First-principles data

monoclinic CaO2 (C2/c), [010] axis strained uniaxially by +2%
functional: LDA
calculated band gap: 3.06 eV